Relaxed structures from a DFT study of these cases:
- bis(ethylcyclopentadienyl)ruthenium adsorbed on a full inhibitor layer of aniline (bound by aniline + OH* → C6H6N* + H2O; 3.6 per nm²) on wurtzite CoO(0001) with 5.7 bridging OH per nm² (a model of cobalt's native oxide)
- the reaction Ru(EtCp)2 → C14H17Ru* + H* (by C-H scission; Ru(EtCp)2 = bis(ethylcyclopentadienyl)ruthenium) at a full inhibitor layer of aniline (bound by aniline + OH* → C6H6N* + H2O; 3.6 per nm²) on wurtzite CoO(0001) with 5.7 bridging OH per nm² (a model of cobalt's native oxide)
- the reaction O-H* + Ru(EtCp)2 → O-Ru(EtCp)* + EtCpH (Ru(EtCp)2 = bis(ethylcyclopentadienyl)ruthenium) at a full inhibitor layer of aniline (bound by aniline + OH* → C6H6N* + H2O; 3.6 per nm²) on wurtzite CoO(0001) with 5.7 bridging OH per nm² (a model of cobalt's native oxide)
- the reaction [C6H5N]H* + Ru(EtCp)2 → [C6H5N]Ru(EtCp)* + EtCpH (Ru(EtCp)2 = bis(ethylcyclopentadienyl)ruthenium) at a full inhibitor layer of aniline (bound by aniline + OH* → C6H6N* + H2O; 3.6 per nm²) on wurtzite CoO(0001) with 5.7 bridging OH per nm² (a model of cobalt's native oxide)
- bis(ethylcyclopentadienyl)ruthenium adsorbed on a full inhibitor layer of aniline (bound by aniline + OH* → C6H6N* + H2O; 3.6 per nm²), less one molecule per cell, on wurtzite CoO(0001) with 5.7 bridging OH per nm² (a model of cobalt's native oxide)
- the reaction Ru(EtCp)2 → C14H17Ru* + H* (by C-H scission, and then H2O leaves to the gas; Ru(EtCp)2 = bis(ethylcyclopentadienyl)ruthenium) at a full inhibitor layer of aniline (bound by aniline + OH* → C6H6N* + H2O; 3.6 per nm²), less one molecule per cell, on wurtzite CoO(0001) with 5.7 bridging OH per nm² (a model of cobalt's native oxide)
- the reaction [C6H6N]* + Ru(EtCp)2 → EtCp* + [C6H6N]Ru(EtCp) (Ru(EtCp)2 = bis(ethylcyclopentadienyl)ruthenium) at a full inhibitor layer of aniline (bound by aniline + OH* → C6H6N* + H2O; 3.6 per nm²), less one molecule per cell, on wurtzite CoO(0001) with 5.7 bridging OH per nm² (a model of cobalt's native oxide)
- the reaction O-H* + Ru(EtCp)2 → O-Ru(EtCp)* + EtCpH (Ru(EtCp)2 = bis(ethylcyclopentadienyl)ruthenium) at a full inhibitor layer of aniline (bound by aniline + OH* → C6H6N* + H2O; 3.6 per nm²), less one molecule per cell, on wurtzite CoO(0001) with 5.7 bridging OH per nm² (a model of cobalt's native oxide)

They can include metastable forms and reference structures, such as a clean host or a free molecule. Learned potentials proposed many of the starting structures, and made any amorphous part.

A molecule (C13H15NRu), relaxed in r2SCAN+rVV10:
30
C13H15NRu
N -0.422 1.927 -0.627
C 0.674 1.567 -1.365
C 1.91 2.262 -1.471
C 2.98 1.664 -2.088
C 2.9 0.35 -2.593
C 1.714 -0.341 -2.515
C 0.584 0.253 -1.924
H -0.375 2.851 -0.211
H 1.992 3.259 -1.053
H 3.915 2.206 -2.17
H 3.767 -0.1 -3.059
H 1.628 -1.335 -2.939
H -0.412 -0.163 -2.093
Ru -0.084 0.164 0.264
C -0.816 -0.002 2.26
C -1.127 -1.204 1.531
C -2.491 -1.751 1.259
C -3.561 -0.686 1.05
C 0.106 -1.822 1.142
C 1.172 -0.973 1.543
C 0.605 0.157 2.243
H -1.528 0.667 2.717
H -2.433 -2.401 0.381
H -2.775 -2.398 2.098
H -3.698 -0.079 1.947
H -4.521 -1.145 0.812
H -3.284 -0.016 0.234
H 0.193 -2.736 0.575
H 2.223 -1.138 1.356
H 1.163 0.964 2.695
